Computed values

r2SCAN+rVV10 run on PtCoO2(0001) deposited on hexagonal BN(0001) (remark: this method failed a lab check: work of separation) finished: work of separation = 1.26 J/m²